DFT results

crystal; symmetry; system; functional; calculated band gap [eV]
strontium tungstate (SrWO4); -; (010)-oriented film, about 12 Å thick (on the ordered crystal's own axes), with S for the outermost O; DFT-HSE06; 2.9
Cs5H4Br; C2/m, no. 12; (1 0 0) surface, 13.2 Å film; DFT-PBEsol; 2.3